DFT results

| formula | symmetry | case | lab value | method | remark | result |
|---|---|---|---|---|---|---|
| Co3Mn10N13 | R3m | - | - | DFT (r2SCAN) | - | average volume per atom 9 Å³/atom |
| Ti7Al(10-10) surface | P-6m2, No. 187 | - | - | DFT (r2SCAN) | - | E_surf 2.1 J/m^2 |
| FrNb3O8 | P21/m | - | - | hybrid DFT (HSE06) | - | calculated band gap Eg 4.9 eV |
| LaSb2Te5 | P4/nmm, No. 129 | - | - | optB86b-vdW | - | net magnetization 0.0 μ_B/atom |
| BaSrV2O6 | P63/mmc | (11-20) surface | - | DFT (r2SCAN) | - | work function Φ 3.8 eV |
| MnMo2O4 | Fd-3m, No. 227 | - | - | r²SCAN+U | - | G 38 GPa; Young's modulus (Y) 105 GPa |
| BaIn4Se7 | Pc, No. 7 | - | - | HSEsol | - | static dielectric constant 11 |
| HfZr2N4 | Fd-3m | - | - | r²SCAN, quasi-harmonic to first order | - | r2SCAN-calculated average linear thermal expansivity at T = 300 K 6.1 ×10⁻⁶ K⁻¹; linear thermal expansivity α averaged from 300 K to 1000 K using the r2SCAN meta-GGA 7.2 ×10⁻⁶ K⁻¹; r2SCAN-calculated mean Grüneisen constant at 300 K 1.71; (∂P/∂T)_V at 300 K (r2SCAN) 4.01 MPa/K |
| CeCmO4 | P21/m, No. 11 | - | - | DFT (r2SCAN) | - | volumetric mass density 9.92 g/cm3; energy relative to competing phases 140 meV atom⁻¹; E_coh 6.42 eV/atom; electronic density of states at the Fermi level N(EF) 0.49 per eV per atom |
| SrPd2Ge | R-3m | - | - | DFT (r2SCAN) | - | α²F-weighted log-average phonon energy from r2SCAN 9.7 meV; London magnetic penetration depth of the defect-free crystal from r2SCAN 39 nm; intrinsic coherence length ξ0 from r²SCAN 720 nm; Fermi-surface variation of the superconducting energy gap Δ calculated with r2SCAN 53 %; λep⟨(ħω)²⟩ with the r²SCAN functional 77 meV² |
| MnV2O6 | Pbcn | - | MnV2O6 (C2/m): formation enthalpy -477.9 kcal/mol (powder, 298.15 K, from the elements, solution calorimetry) | r²SCAN+U | - | formation enthalpy -2.3 eV/atom |
| VRuSi(0001) surface | P63/mmc, No. 194 | - | - | DFT (r2SCAN) | - | E_surf 1.6 J/m^2 |
| Cs2ZnSnTe4 | C2/c, No. 15 | temperature: 300 | - | Boltzmann equation in PET-MAD, on a structure that the potential relaxed and DFT didn't | - | average lattice thermal conductivity at 300 K from the Boltzmann transport equation with a machine-learned potential 0.26 W m⁻¹ K⁻¹; MLIP-BTE lattice thermal conductivity κL in the best-conducting direction at 300 K 0.30 W m⁻¹ K⁻¹; lowest principal lattice thermal conductivity (LTC) at 300 K from a phonon BTE calculation with a machine learning potential (MLP) 0.18 W m⁻¹ K⁻¹; lattice thermal conductivity anisotropy ratio κ_max/κ_min at 300 K (BTE, machine-learned potential) 1.73; average isotopically pure lattice thermal conductivity at 300 K (BTE, machine-learning potential) 0.26 W m⁻¹ K⁻¹; mean ratio of phonon linewidth to phonon frequency at 300 K from the Boltzmann equation with MLIP force constants 5.70 % |
| Y4O5S2 | Amm2 | temperature: 300 | - | Boltzmann equation in PET-MAD, on a structure that the potential relaxed and DFT didn't | - | fractional contribution of the wave-like channel to κph at T = 300 K from the BTE using a machine-learning potential (MLP) 4.20 %; Γ_4ph/Γ_total of heat-carrying modes (300 K, BTE, ML potential) 5.1 %; MLIP-BTE mean free path Λ50 at 50% thermal conductivity accumulation at 300 K 27.5 nm; MLIP lattice thermal conductivity in the a direction at 300 K from the phonon BTE 7.20 W m⁻¹ K⁻¹; lattice thermal conductivity along the b axis at 300 K from the Boltzmann transport equation with a machine-learning potential 8.73 W m⁻¹ K⁻¹; c-axis κ_lat at 300 K from Boltzmann transport with a machine-learned force field 3.68 W m⁻¹ K⁻¹ |
| ZrNH | F-43m, No. 216 | - | - | DFT (r2SCAN) | - | formation enthalpy -1.3 eV/atom |
| CuGe2P3 | Cc, No. 9 | - | CuGe2P3 (phase not stated): band gap 0.9 eV (298 K) | hybrid DFT (HSE06) | - | calculated band gap Eg 0.6 eV |
| Hg2AsP3 | P21, No. 4 | temperature: 300 | - | r²SCAN+rVV10 | - | κL along c at 300 K (r2SCAN-BTE) 1.15 W m⁻¹ K⁻¹ |
| Li2SrTiS4 | I-42m, No. 121 | - | - | DFT (r2SCAN) | - | net magnetization 0.0 μ_B/atom |
| Au4Be3 | Im-3m, No. 229 | spin-orbit: if heavy | - | Eliashberg theory (on r²SCAN's linear response, with PBEsol's spin-orbit correction) | - | ξ0 (clean limit, r2SCAN + any SOC correction) 155 nm; r2SCAN Fermi-surface spread of the superconducting gap Δk, including any spin-orbit correction 20 %; λ⟨ω²⟩ (r2SCAN, with any SOC correction) 355 meV² |
| Mg3Cd5Sb8 | P1, No. 1 | temperature: 900, bands: hse06, carriers: holes, doping: 19 | - | perturbation theory (r²SCAN) | - | electronic contribution to the dielectric constant as entered in AMSET 16.6 |
| Ni4Pd5 | I4/mmm | double counting: fixed, bands: r2scan, kelvin: 600 | - | r²SCAN+DMFT at 600 K with a fixed double counting, paramagnetic, with an assumed rate for phonons | with mostly assumed scattering | dc resistivity ρ at T = 600 K (DMFT) 27 uOhm cm |
| Na2ThAs2 | P-3m1 | - | - | r²SCAN+rVV10 | - | net magnetization 0.0 μ_B/atom |
| Ga2HfS4 | P3m1 | - | - | r²SCAN+rVV10 | - | formation enthalpy -1.2 eV/atom |
| AuSbTe4 | P-3m1, No. 164 | - | - | r²SCAN+D4 | - | volumetric mass density 7.98 g/cm3; energy relative to competing phases 40 meV atom⁻¹; electronic density of states at the Fermi level N(EF) 0.59 per eV per atom |
| Pt4AgIn5 | P3m1, No. 156 | - | - | Meep, on r²SCAN | - | dense L/S contrast of the mask 95.6 %; mask-induced best-focus difference between two pitches 7.2 nm |
| Y4Sb3O12(AsO4) | C2, No. 5 | (100)-oriented surface | - | DFT (r2SCAN) | - | E_surf 1.2 J/m^2 |
| K3BaCoHf4O12 | P3m1, No. 156 | - | - | r²SCAN+rVV10 | - | volumetric mass density 6.95 g/cm3; energy relative to competing phases 60 meV atom⁻¹; E_coh 6.42 eV/atom |
| CaCu4P2 | R-3m, No. 166 | - | - | G0W0 from r²SCAN | - | G0W0 electron lifetime at 2 eV 10.8 fs; electron IMFP at 2 eV (G0W0) 4.8 nm; electron IMFP at 5 eV (G0W0) 1.5 nm; G0W0 hole lifetime at 2 eV 7.8 fs; inelastic scattering length of holes at 2 eV in the G0W0 approximation 2.6 nm |
| AgCuHgZnBr6 | P2221, No. 17 | - | - | r²SCAN+rVV10 | - | average volume per atom 28 Å³/atom |
| Co3PtGa4(201) surface | P4/mmm, No. 123 | - | - | DFT (r2SCAN) | - | work function Φ 4.8 eV |
| In8SnO8 | Fm-3m | (111) surface | - | DFT (r2SCAN) | - | work function Φ 4.1 eV |
| MgGaAlO4 | P4122, No. 91 | - | - | hybrid DFT (HSE06) | - | calculated minimum vertical gap between the valence and conduction bands 5.60 eV; calculated electronic band gap Eg with SOC included 5.59 eV |